First-principles data

PBEsol run on Cr3Zn3O8 [R-3m], up-up-down magnetic order finished: average distance from each atom to its closest neighbor = 1.963 Å
r2SCAN+rVV10 run on YReNi4 [F-43m] finished: density of electronic states g(E) within roughly 0.2 eV on either side of the Fermi level = 0.776 states/eV per atom, near-EF spin polarization = -67.79 %, largest local magnetic moment (spin contribution) = 1.958 Bohr magnetons
PBEsol run on In5PBi2Sb2 [I-4m2] finished: V/N = 34 A^3/atom
r2SCAN+SOC run on SrAuBi [P-6m2] finished: density of electronic states g(E) within roughly 0.2 eV on either side of the Fermi level = 0.197 states/eV per atom, ⟨vF⟩ = 3.054 10⁵ m/s
PBEsol run on Zr2CoSi2 [Immm] finished: E_f = -0.9 eV/atom
HSE06 run on BaZnCd6 [P4/mmm], +1% biaxial strain in the (110) plane finished: density of electronic states g(E) within roughly 0.2 eV on either side of the Fermi level = 0.438 states/eV per atom, strain energy = 1.195 meV atom⁻¹, average in-plane stress (tensile positive) = 0.736 GPa
SCAN+rVV10 run on Sc2CI2 [P-3m1] finished: V/N = 23 A^3/atom
rev-vdW-DF2 run on VPt3Se6Te2 [P3m1] finished: D_calc = 8.653 g/cm3, average distance from each atom to its closest neighbor = 2.582 Å, lattice parameter along the a axis = 3.808 Å, c = 20.86 Å, avg. NN distance at the V site (6 neighbors) = 2.581 Å
v2-sregTM run on Y2OsPt3Si4 [P-4m2] finished: density of electronic states g(E) within roughly 0.2 eV on either side of the Fermi level = 0.318 states/eV per atom
rVV10 run on C12H8AgN5Se3 [C2] finished: E_f = 0.1 eV/atom
DSH run on Tl2SeCl4Br2 [I4/mmm], -3% biaxial strain in the (001) plane finished: calculated minimum direct band gap = 3.832 eV
HSE06 run on ordered ZnP0.5As1.5 [Cmc21] finished: calculated band gap Eg = 0.9 eV
r2SCAN run on YCu2O4 [I41/a], (001) biaxial strain, ε = +1.5% finished: density of electronic states g(E) within roughly 0.4 eV on either side of the Fermi level = 0.232 states/eV per atom, near-EF spin polarization = 86.72 %, largest local magnetic moment (spin contribution) = 0.326 Bohr magnetons, strain energy = 3.930 meV atom⁻¹, average in-plane stress (tensile positive) = 4.125 GPa
PBEsol run on SrH4O2Br2 [C2/m] (remark: doubtful) finished: harmonic average of the effective mass of holes over crystal directions = 1.902 m_e
PBEsol run on bismuth(III) oxide [P31c], (0001) biaxial strain, ε = -2.4% finished: ε⊥ (normal to the (0001) plane) = 0.661 %
AM05 run on Hf3Pb [Pm-3m] finished: power reflection coefficient at 589 nm = 48.61 %, refractive index at a wavelength of 589 nm = 3.168, extinction coefficient κ (λ = 589 nm) = 2.700, refractive index at a wavelength of 193 nm = 1.405, extinction coefficient κ (λ = 193 nm) = 2.754